crystal  space group  system  theory  remark  result
Ti<sub>3</sub>VC<sub>4</sub>  Cmmm  -  r²SCAN  -  relative spread of the superconducting gap over the Fermi surface (r2SCAN, with any SOC correction) 88 %; defect-free London length λ<sub>L</sub> calculated with r2SCAN, including the spin-orbit correction if any 52 nm; clean-limit coherence length (r2SCAN, with any SOC correction) 178 nm; r2SCAN λ⟨ω²⟩ with spin-orbit correction where applied 1190 meV²; Allen-Dynes logarithmic average frequency ω<sub>ln</sub> (r2SCAN, any SOC correction included) 37.2 meV; B<sub>c</sub>(0 K) 28 mT
Sm6RuO12  R-3  (0001) surface  r²SCAN  4f levels left out  ionization energy 5.5 eV